Calculated properties

| formula | symmetry | theory | result |
|---|---|---|---|
| Ca2MgScS4 | P2/m | r²SCAN | principal EFG component V_zz at the Mg site 0.23 ×10²¹ V/m²; η of the EFG at Mg 0.65; magnitude of e²qQ/h at the Mg site 1.10 MHz; Mg NQR frequency ν_NQR (highest line) 0.308 MHz; principal EFG component V_zz at the Sc site 0.63 ×10²¹ V/m²; η of the EFG at Sc 0.54 |
| Ca₃ScTe₄ | #65 | r2SCAN+rVV10 | principal EFG component V_zz at the Sc site -0.47 ×10²¹ V/m²; η of the EFG at Sc 0.81; magnitude of e²qQ/h at the Sc site 2.50 MHz; Sc NQR frequency ν_NQR (highest line) 0.498 MHz |
| Mg₂Ag₅Au | #55 | r²SCAN | principal EFG component V_zz at the Mg site 0.19 ×10²¹ V/m²; η of the EFG at Mg 0.22; magnitude of e²qQ/h at the Mg site 0.933 MHz; Mg NQR frequency ν_NQR (highest line) 0.277 MHz |
| Ta3Mo | Cmmm | r²SCAN | principal EFG component V_zz at the Mo site -0.75 ×10²¹ V/m²; η of the EFG at Mo 0.55; magnitude of e²qQ/h at the Mo site 0.401 MHz; Mo NQR frequency ν_NQR (highest line) 0.114 MHz |
| MoRh₄Pt₄ | #1 | r²SCAN | principal EFG component V_zz at the Mo site -1.19 ×10²¹ V/m²; η of the EFG at Mo 0.32; magnitude of e²qQ/h at the Mo site 0.635 MHz; Mo NQR frequency ν_NQR (highest line) 0.187 MHz |
| YNi4B2 | P42/mnm | r²SCAN | principal EFG component V_zz at the Y site -4.03 ×10²¹ V/m²; η of the EFG at Y 0.19; principal EFG component V_zz at the Ni site -1.65 ×10²¹ V/m²; η of the EFG at Ni 0.17; magnitude of e²qQ/h at the Ni site 6.47 MHz; Ni NQR frequency ν_NQR (highest line) 3.25 MHz |
| HoRuGa3 | Pm-3m | r²SCAN | principal EFG component V_zz at the Ru site 2.96 ×10²¹ V/m²; η of the EFG at Ru 0.00; magnitude of e²qQ/h at the Ru site 32.9 MHz; Ru NQR frequency ν_NQR (highest line) 9.88 MHz |
| Cu₃(CO₃)₂(OH)₂ | #14 | r2SCAN+U | principal EFG component V_zz at the H site 3.81 ×10²¹ V/m²; η of the EFG at H 0.02; magnitude of e²qQ/h at the H site 0.263 MHz; H NQR frequency ν_NQR (highest line) 0.199 MHz; principal EFG component V_zz at the C site 2.70 ×10²¹ V/m²; η of the EFG at C 0.13 |
| Au₃Ge₂Sb₂ | #12 | r²SCAN | principal EFG component V_zz at the Ge site 8.68 ×10²¹ V/m²; η of the EFG at Ge 0.33; magnitude of e²qQ/h at the Ge site 41.1 MHz; Ge NQR frequency ν_NQR (highest line) 6.80 MHz; principal EFG component V_zz at the Sb site 8.96 ×10²¹ V/m²; η of the EFG at Sb 0.17 |
| BaSrPt | C2/m | r2SCAN+rVV10 | principal EFG component V_zz at the Ba site -1.36 ×10²¹ V/m²; η of the EFG at Ba 0.03; magnitude of e²qQ/h at the Ba site 7.75 MHz; Ba NQR frequency ν_NQR (highest line) 3.88 MHz; principal EFG component V_zz at the Sr site 0.49 ×10²¹ V/m²; η of the EFG at Sr 0.39 |
| SrY₂In₂ | #127 | r²SCAN | principal EFG component V_zz at the Sr site 5.94 ×10²¹ V/m²; η of the EFG at Sr 0.00; magnitude of e²qQ/h at the Sr site 43.8 MHz; Sr NQR frequency ν_NQR (highest line) 7.31 MHz; principal EFG component V_zz at the Y site -4.75 ×10²¹ V/m²; η of the EFG at Y 1 |
| AgInP₂Se₆ | #163 | r2SCAN+rVV10 | principal EFG component V_zz at the P site -0.22 ×10²¹ V/m²; η of the EFG at P 0.00; principal EFG component V_zz at the Se site 42.5 ×10²¹ V/m²; η of the EFG at Se 0.42 |
| Li₂Mg[B₆O₇(OH)₆]₂·2H₂O | #2 | r2SCAN+rVV10 | principal EFG component V_zz at the Li site 0.138 ×10²¹ V/m²; η of the EFG at Li 0.58; magnitude of e²qQ/h at the Li site 0.134 MHz; Li NQR frequency ν_NQR (highest line) 0.071 MHz; principal EFG component V_zz at the Mg site 1.93 ×10²¹ V/m²; η of the EFG at Mg 0.57 |
| CaGeAs | #129 | r²SCAN | principal EFG component V_zz at the Ca site 3.39 ×10²¹ V/m²; η of the EFG at Ca 0.00; magnitude of e²qQ/h at the Ca site 3.35 MHz; Ca NQR frequency ν_NQR (highest line) 0.718 MHz; principal EFG component V_zz at the Ge site -14.5 ×10²¹ V/m²; η of the EFG at Ge 0.00 |
| YIrH₃ | #63 | r²SCAN | principal EFG component V_zz at the Y site 3.20 ×10²¹ V/m²; η of the EFG at Y 0.63 |
| Sc₂WRu₅Si₂ | #127 | r²SCAN | principal EFG component V_zz at the Sc site -1.61 ×10²¹ V/m²; η of the EFG at Sc 0.85; magnitude of e²qQ/h at the Sc site 8.56 MHz; Sc NQR frequency ν_NQR (highest line) 1.69 MHz; principal EFG component V_zz at the W site -0.04 ×10²¹ V/m²; principal EFG component V_zz at the Si site 0.10 ×10²¹ V/m² |